Calculated properties

crystal; space group; method; EFG tensor eigenvalue Vzz for Cd [×10²¹ V/m²]; ηQ(Cd)
CdIr2F12; C2/c, No. 15; r2SCAN; 6.38; 0.38